hydroxylated α-cristobalite SiO2(101) (single silanols, 4.9 OH/nm²), band of the Si-O stretch of O bonded to Mg and Si (the higher in wavenumber of 2 such; one mode per cell) at the reacting site before the step Mg-O-H* + Hf(NMe2)4 → Mg-O-Hf(NMe2)3* + HNMe2 (earlier: MgCp2 binds at O-H and loses Cp as CpH, then H2O replaces the grafted group's Cp with OH, releasing CpH), slab model with a cell area of 1.6 nm² by rev-vdW-DF2 (remark: not checked against measurements; other bonds also changed, which the equation doesn't show) → out-of-plane IR intensity per cell 210 km/mol